DFT results

## zincblende GaP (#216), Ga-site Hf, q = +1
r2SCAN results
mean Bader charge on 4 P atoms at 2.5 Å from the defect centre: -1.02 e
mean Bader charge on 12 Ga atoms at 3.9 Å from the defect centre: 0.80 e
P Bader charge (one atom, 4.5 Å from the defect center): -0.80 e

## cubic InP (#216), P–P complex (P(In)–P(In)), q = +2
r2SCAN results
P Bader charge (one atom, 4.4 Å from the defect center): -0.57 e
In Bader charge (one atom, 4.6 Å from the defect center): 0.82 e
mean Bader charge on 2 In atoms at 5.4 Å from the defect centre: 0.82 e
mean Bader charge on 2 In atoms at 5.5 Å from the defect centre: 0.82 e